DFT results

Within r²SCAN, monoclinic Sc2SrSi3O10 (P21/m) is found to have a rms displacement at 298 K (Si, a) of 0.062 Å, a rms displacement at 298 K (Si, b) of 0.067 Å, a rms displacement at 298 K (Si, c) of 0.062 Å, a rms displacement at 298 K (O, a) of 0.081 Å, a rms displacement at 298 K (O, b) of 0.087 Å and a rms displacement at 298 K (O, c) of 0.084 Å.
tetragonal Ru2SrP2 (I4/mmm) was studied in r²SCAN, where its rms displacement at 298 K (Sr, c) equals 0.090 Å, its rms displacement at 298 K (Sr, perpendicular to c) equals 0.099 Å, its rms displacement at 298 K (Ru, c) equals 0.090 Å, its rms displacement at 298 K (Ru, perpendicular to c) equals 0.056 Å, its rms displacement at 298 K (P, c) equals 0.085 Å and its rms displacement at 298 K (P, perpendicular to c) equals 0.071 Å.
Within r²SCAN, monoclinic Ti2BaF10 (C2/c) is found to have a rms displacement at 298 K (Ba, a) of 0.101 Å, a rms displacement at 298 K (Ba, b) of 0.096 Å, a rms displacement at 298 K (Ba, c) of 0.106 Å, a rms displacement at 298 K (Ti, a) of 0.088 Å, a rms displacement at 298 K (Ti, b) of 0.087 Å and a rms displacement at 298 K (Ti, c) of 0.095 Å.
Cu3ZnCr8Se16 (R3m) was studied in r²SCAN, where its rms displacement at 298 K (Se, c) equals 0.086 Å and its rms displacement at 298 K (Se, perpendicular to c) equals 0.086 Å.
monoclinic GaZnAgSe3 (Cm) was studied in r2SCAN+rVV10, where its rms displacement at 298 K (Ga, a) equals 0.111 Å, its rms displacement at 298 K (Ga, b) equals 0.110 Å, its rms displacement at 298 K (Ga, c) equals 0.114 Å, its rms displacement at 298 K (Se, a) equals 0.114 Å, its rms displacement at 298 K (Se, b) equals 0.123 Å and its rms displacement at 298 K (Se, c) equals 0.115 Å.
trigonal Ga4CaBaO8 (P-31m) was studied in r²SCAN, where its rms displacement at 298 K (O, c) equals 0.102 Å and its rms displacement at 298 K (O, perpendicular to c) equals 0.132 Å.
Within r2SCAN+rVV10, monoclinic GaC4N2H4Cl3 (C2/c) is found to have a rms displacement at 298 K (Ga, a) of 0.142 Å, a rms displacement at 298 K (Ga, b) of 0.146 Å, a rms displacement at 298 K (Ga, c) of 0.143 Å, a rms displacement at 298 K (C, a) of 0.177 Å, a rms displacement at 298 K (C, b) of 0.177 Å and a rms displacement at 298 K (C, c) of 0.162 Å.
LuMoO4Cl (P-1) was studied in r²SCAN, where its rms displacement at 298 K (Lu, a) equals 0.079 Å, its rms displacement at 298 K (Lu, b) equals 0.080 Å, its rms displacement at 298 K (Lu, c) equals 0.088 Å, its rms displacement at 298 K (Mo, a) equals 0.082 Å, its rms displacement at 298 K (Mo, b) equals 0.073 Å and its rms displacement at 298 K (Mo, c) equals 0.083 Å.
Ga2Al4O9 (P-3c1) was studied in r²SCAN, where its rms displacement at 298 K (Ga, c) equals 0.057 Å, its rms displacement at 298 K (Ga, perpendicular to c) equals 0.054 Å, its rms displacement at 298 K (Al, c) equals 0.057 Å, its rms displacement at 298 K (Al, perpendicular to c) equals 0.055 Å, its rms displacement at 298 K (O, c) equals 0.062 Å and its rms displacement at 298 K (O, perpendicular to c) equals 0.058 Å.
CaZn2F6 (P-31m) was studied in r²SCAN, where its rms displacement at 298 K (Ca, c) equals 0.083 Å, its rms displacement at 298 K (Ca, perpendicular to c) equals 0.096 Å, its rms displacement at 298 K (Zn, c) equals 0.107 Å, its rms displacement at 298 K (Zn, perpendicular to c) equals 0.087 Å, its rms displacement at 298 K (F, c) equals 0.121 Å and its rms displacement at 298 K (F, perpendicular to c) equals 0.112 Å.
Within r²SCAN, tetragonal Al2Hf3 (P42/mnm) is found to have a rms displacement at 298 K (Hf, c) of 0.083 Å, a rms displacement at 298 K (Hf, perpendicular to c) of 0.073 Å, a rms displacement at 298 K (Al, c) of 0.081 Å and a rms displacement at 298 K (Al, perpendicular to c) of 0.075 Å.
Within r²SCAN, double perovskite Ca2NaIO6 is found to have a rms displacement at 298 K (Na, a) of 0.098 Å, a rms displacement at 298 K (Na, b) of 0.091 Å, a rms displacement at 298 K (Na, c) of 0.092 Å, a rms displacement at 298 K (Ca, a) of 0.087 Å, a rms displacement at 298 K (Ca, b) of 0.081 Å and a rms displacement at 298 K (Ca, c) of 0.094 Å.